DFT results

crystal & space group & system & method & remark & result \\
\hline
Ti6RuTeSe & P-62m & - & HSE06 hybrid DFT & - & theoretical energy gap 0.00 eV \\
MgHgS2 & Pmc2_1 & - & DFT (PBEsol) & - & conduction-band effective mass 0.16 m_0 \\
IrMo4Al5 & P4/mmm & - & r2SCAN+rVV10 & - & formation energy per atom -0.23 eV/atom \\
Zn4AlGaO7 & P6_3/mmc & -1.5% biaxial strain parallel to (0001) & DFT (PBEsol) & - & volume 10.8 A^3/atom \\
Zr4InGa & C2/m & - & SevenNet-0 (machine-learned potential) & doubtful: it relaxed to a cell whose proportions differ from the given one's by over 8% & volume 21.8 A^3/atom \\
C8H10ClN3O & P-1 & at 1 GPa & rVV10 & without LO-TO splitting & highest-frequency Γ mode without LO–TO splitting 3430 cm^-1 \\
Ta2Nb2CN & P3m1 & - & r2SCAN meta-GGA & - & length of lattice vector a 3.120 Å; c-axis lattice parameter 9.790 Å; crystal density 11.55 g cm⁻³; mean nearest-neighbour distance 2.180 Å \\
MgNiGaO4 & Imma & - & HSE06 hybrid DFT & - & net spin moment 0.14 μB per atom \\
B2 IrAl & Pm-3m & - & DFT (PBEsol) & - & DOS near EF (about ±0.2 eV) 0.321 states/eV per atom \\
ZnPb2S2Se & C2 & - & vdW-DF2 & - & theoretical Eg (direct) 1.048 eV \\
Al6Se3S2 & R-3m & - & DFT (PBEsol) & doubtful: it relaxed to a cell whose proportions differ from the given one's by over 8% & volume 20.1 A^3/atom \\
Ti8Ge & I4/mmm & - & v2-sregTM & - & DOS near EF (about ±0.2 eV) 1.202 states/eV per atom \\
BeHg3Te4 & P-4m2 & - & B3LYP & - & theoretical energy gap 0.81 eV \\
Sr6TaO8 & Fm-3m & - & DFT (PBEsol) & - & volume 17.2 A^3/atom \\
Pd9Pb2Ge & P-3m1 & - & mBEEF & - & DOS near EF (about ±0.4 eV) 0.438 states/eV per atom \\
SnMoSSe3 & Pm & - & r2SCAN+rVV10 & - & bulk modulus B0 37 GPa \\
ZrRuFeGe & F-43m & - & r2SCAN meta-GGA & - & volume 14.4 A^3/atom \\
Mn2Pt10AsP & I4/mmm & nonmagnetic calculation & TPSS & - & DOS near EF (about ±0.4 eV) 1.361 states/eV per atom \\
LaNbVSi2C & P4/mmm & at 15 GPa & TASK & - & DOS near EF (about ±0.4 eV) 0.459 states/eV per atom \\
CsCl-type VRu & - & - & r2SCAN+SOC & - & DOS near EF (about ±0.2 eV) 1.536 states/eV per atom \\
Zr2Se3Te & C2/m & uniaxial [010] strain of +1.5% & r2SCAN+D3(BJ) & - & energy difference ΔE with respect to the unstrained lattice 1.718 meV/atom; applied uniaxial stress (σ > 0 for tension) 1.411 GPa \\
Li5HCl4 & I4/mmm & -1% uniaxial strain along [110] & HSE06 hybrid DFT & - & average strain perpendicular to the loading direction 0.378 % \\
Cs3Rb2AuSbAs & R3m & - & PET-OMAD-S (machine-learned potential) & - & bulk modulus B0 16 GPa \\
LaPdCuGa & R3m & - & PET-OMat-S (machine-learned potential) & - & lowest Γ-point phonon frequency excluding acoustic modes (imaginary reported as negative) 60.27 cm^-1 \\
SrPdSn2 & Cmcm & - & HSEsol & - & elastic Debye temperature θD 227.8 K \\
Pd6Si & P4/mmm & pressurized to 6 GPa & r2SCAN meta-GGA & - & volume 14.6 A^3/atom \\
Ba2LaRuO6 & R-3 & +2% uniaxial strain along [0001] & PBEsol+DMFT & - & largest local d moment surviving at long times in the paramagnet 2.395 Bohr magnetons; maximum equal-time d-shell moment 2.707 Bohr magnetons \\
CaPdZnGa2 & I-4m2 & pressurized to 2.5 GPa & DFT (PBEsol) & - & volume 17.9 A^3/atom \\
MgY2HfO6 & R3 & - & r2SCAN meta-GGA & - & median optical transition energy 9.720 eV \\
SrMoS3 & Pm-3m & pressurized to 4.5 GPa & r2SCAN+SOC & - & volume 20.6 A^3/atom \\
SrS3 & Aea2 & -2.4% biaxial strain parallel to (001) & B3LYP & - & theoretical energy gap 2.66 eV \\
Fe3PtNi4 & C2/m & -4.5% biaxial strain in the (010) plane & DFT-LDA & - & DOS near EF (about ±0.2 eV) 0.976 states/eV per atom; spin polarisation in the vicinity of the Fermi level -38.83 %; max. atomic spin moment ms 2.584 Bohr magnetons \\